Within harmonic transition-state theory on r2SCAN+rVV10//rev-vdW-DF2, SiH3I* ⟶ SiH3* + I* at the Si-terminated (011) facet of RhSi (MnP structure type, lattice constants b < a < c) (remark: the same calculation in rev-vdW-DF2 missed its lab check on barriers; a pose with a barely broken bond is lower; no saddle was found on the path) is found to have a log10 of the forward rate coefficient in s⁻¹ at 200 °C of 9.7, a log10 of the forward rate coefficient in s⁻¹ at 300 °C of 10.6 and a log10 of the forward rate coefficient in s⁻¹ at 400 °C of 11.2.